First-principles data

[harmonic transition-state theory on RPBE//rev-vdW-DF2] dissociation of adsorbed H2O2 into 2 adsorbed OH on Mo(110) with 3.6 preadsorbed PF3 per nm², 1.12 nm² cell (remark: a lower path, on which other bonds change too, may exist; no saddle, as the path falls straight to the products; may be too fast, as any rise to the separated fragments isn't counted; a reactant or product has no intact minimum): log10 of the reverse reaction rate per site in s⁻¹ at unit coverages and 300 °C = -33.0